Computed values

| Crystal | Case | Functional | Remark | C_Q(¹⁷O) [MHz] | Electric field gradient asymmetry parameter |
|---|---|---|---|---|---|
| amorphous InGaZnO4 of low density (5.53 g/cm³) | O atom (neighbours Zn at 1.98 Å (which has 4 O), In at 2.06 Å (5 O), In at 2.07 Å (5 O), In at 2.48 Å (6 O); 2.63 Å from the defect) at an O vacancy holding one H (charge +1; as H on metal; the missing O was bonded to 3 In and 1 Ga; nearest metals Ga at 1.9 Å, In at 2.2 Å, In at 2.4 Å, In at 2.6 Å and Zn at 3.3 Å) | r2SCAN | such values missed their lab check; a learned potential made the glass; includes a lasting rearrangement of the glass | 3.36 | 0.33 |